DFT results

With the study of a defect (r2SCAN+rVV10, against HSE06's band edges), we obtain for chlorine in an interstitial position (Clᵢ) in In₇Te₁₀ [No. 155] a defect formation enthalpy at mid-gap EF under the growth conditions most favourable to the defect of 0.99 eV and an energy to form the interstitial from its elemental reservoir at a mid-gap Fermi level of -0.74 eV. With the study of a defect (r2SCAN, against HSE06's band edges), we obtain for krypton in an interstitial position (Krᵢ) in ordered AlAs₀.₅P₀.₅ [No. 115] a defect formation enthalpy at mid-gap EF under the growth conditions most favourable to the defect of 6.65 eV and an energy to form the interstitial from its elemental reservoir at a mid-gap Fermi level of 6.65 eV. Calculations on Co on Ag's site in Ag2GeSeS2 [Cmc21] with the study of a defect (r2SCAN, against HSE06's band edges) yield a defect formation enthalpy at mid-gap EF under the growth conditions most favourable to the defect of 0.45 eV. Calculations on a zinc substitutional on silicon (ZnSi) in Be₂GeSiN₄ [No. 82] with the study of a defect (r2SCAN, against HSE06's band edges, with one trapped carrier's self-interaction removed) yield a defect formation enthalpy at mid-gap EF under the growth conditions most favourable to the defect of 3.12 eV. Calculations on a silver substitutional on calcium (AgCa) in calcium-ferrite-type CaGa₂O₄ with the study of a defect (r2SCAN, against HSE06's band edges) yield a defect formation enthalpy at mid-gap EF under the growth conditions most favourable to the defect of 0.86 eV. With the study of a defect (r2SCAN+rVV10, against HSE06's band edges), we obtain for an yttrium substitutional on scandium (YSc) in Sc₂GeSe₄ [No. 227] a defect formation enthalpy at mid-gap EF under the growth conditions most favourable to the defect of 0.08 eV. With the study of a defect (r2SCAN, against HSE06's band edges), we obtain for fluorine in an interstitial position (Fᵢ) in Ca₂ZrO₄ [No. 55] a defect formation enthalpy at mid-gap EF under the growth conditions most favourable to the defect of 0.40 eV and an energy to form the interstitial from its elemental reservoir at a mid-gap Fermi level of -3.28 eV. Calculations on a phosphorus substitutional on tellurium (PTe) in ordered Mg₀.₅Cd₀.₅Te [No. 115] with the study of a defect (r2SCAN+rVV10, against HSE06's band edges, with one trapped carrier's self-interaction removed) yield a defect formation enthalpy at mid-gap EF under the growth conditions most favourable to the defect of 0.68 eV. With the study of a defect (r2SCAN+rVV10, against HSE06's band edges), we obtain for an iodine substitutional on tellurium (ITe) in B8 magnesium telluride a defect formation enthalpy at mid-gap EF under the growth conditions most favourable to the defect of -0.34 eV. With the study of a defect (r2SCAN+rVV10, against HSE06's band edges), we obtain for magnesium in an interstitial position (Mgᵢ) in beta-tin monosulfide [No. 63] a defect formation enthalpy at mid-gap EF under the growth conditions most favourable to the defect of 1.95 eV and an energy to form the interstitial from its elemental reservoir at a mid-gap Fermi level of -0.45 eV. Calculations on a tungsten substitutional on germanium (WGe) in layered monoclinic germanium disulfide with the study of a defect (r2SCAN+rVV10, against HSE06's band edges) yield a defect formation enthalpy at mid-gap EF under the growth conditions most favourable to the defect of 2.51 eV. With the study of a defect (r2SCAN+rVV10, against HSE06's band edges), we obtain for Si on Se's site in CdZn4Te4Se [Imm2] a defect formation enthalpy at mid-gap EF under the growth conditions most favourable to the defect of 2.00 eV and a formation energy of the defect on its preferred site (Fermi level at midgap, most favourable chemical potentials) of 2.00 eV. Calculations on a copper substitutional on scandium (CuSc) in Ba₃ScBi₃ [No. 64] with the study of a defect (r2SCAN+rVV10, against HSE06's band edges, with one trapped carrier's self-interaction removed) yield a defect formation enthalpy at mid-gap EF under the growth conditions most favourable to the defect of 1.17 eV and a formation energy of the defect on its preferred site (Fermi level at midgap, most favourable chemical potentials) of 1.17 eV. With the study of a defect (r2SCAN, against HSE06's band edges), we obtain for magnesium in an interstitial position (Mgᵢ) in zirconium tungstate [No. 198] a defect formation enthalpy at mid-gap EF under the growth conditions most favourable to the defect of 0.30 eV and an energy to form the interstitial from its elemental reservoir at a mid-gap Fermi level of -4.08 eV. Calculations on a silver substitutional on magnesium (AgMg) in chalcopyrite magnesium germanium phosphide with the study of a defect (r2SCAN, against HSE06's band edges) yield a defect formation enthalpy at mid-gap EF under the growth conditions most favourable to the defect of 0.66 eV. Calculations on calcium in an interstitial position (Caᵢ) in Zn₃TeS₂ [No. 9] with the study of a defect (r2SCAN, against HSE06's band edges) yield a defect formation enthalpy at mid-gap EF under the growth conditions most favourable to the defect of 2.98 eV and an energy to form the interstitial from its elemental reservoir at a mid-gap Fermi level of 0.02 eV. With the study of a defect (r2SCAN, against HSE06's band edges), we obtain for a silver substitutional on calcium (AgCa) in CaMo₂O₇ [No. 4] a defect formation enthalpy at mid-gap EF under the growth conditions most favourable to the defect of 0.67 eV. Calculations on B on Be's site in BeZnGe2As4 [I-42m] with the study of a defect (r2SCAN, against HSE06's band edges) yield a defect formation enthalpy at mid-gap EF under the growth conditions most favourable to the defect of 0.55 eV. Calculations on V on Al's site in GaAl2P3 [Cc] with the study of a defect (r2SCAN, against HSE06's band edges) yield a defect formation enthalpy at mid-gap EF under the growth conditions most favourable to the defect of 1.55 eV and a formation energy of the defect on its preferred site (Fermi level at midgap, most favourable chemical potentials) of 1.55 eV. Calculations on Ir on Ge's site in In4GeS4 [Pa-3] with the study of a defect (r2SCAN, against HSE06's band edges, with one trapped carrier's self-interaction removed) yield a defect formation enthalpy at mid-gap EF under the growth conditions most favourable to the defect of 2.83 eV. Calculations on a gold substitutional on magnesium (AuMg) in magnesium heptaboride [No. 74] with the study of a defect (r2SCAN, against HSE06's band edges) yield a defect formation enthalpy at mid-gap EF under the growth conditions most favourable to the defect of 2.49 eV. Calculations on a vanadium substitutional on titanium in Sr₄Ti₃O₁₀ [No. 139] with the study of a defect (r2SCAN, against HSE06's band edges) yield a defect formation enthalpy at mid-gap EF under the growth conditions most favourable to the defect of -0.59 eV. With the study of a defect (r2SCAN+rVV10, against HSE06's band edges), we obtain for interstitial Zn in Sn5Se4 [P21/c] a defect formation enthalpy at mid-gap EF under the growth conditions most favourable to the defect of 0.89 eV and an energy to form the interstitial from its elemental reservoir at a mid-gap Fermi level of 0.19 eV. With the study of a defect (r2SCAN, against HSE06's band edges), we obtain for a copper substitutional on zinc (CuZn) in LN-type zinc metatitanate a defect formation enthalpy at mid-gap EF under the growth conditions most favourable to the defect of 0.43 eV.